Calculations on Ir7Cd (space group #225) (on the lattice of Ir7Ga) with r²SCAN yield an isotropic aggregate V_P of 5.516 km s⁻¹, a v_t (polycrystal) of 3.055 km s⁻¹ and a θ_D^el of 418.7 K.